Calculated properties

GGA-PBEsol predicts that Cs2Sn2Br3I3 (Cmmm) (-1.5% [100] uniaxial strain, lateral dimensions fixed) has a mean nearest-neighbour distance of 3.123 angstrom, a shortest Cs nearest-neighbour distance of 3.838 angstrom and a first-shell Cs bond distance (max.) of 4.895 angstrom.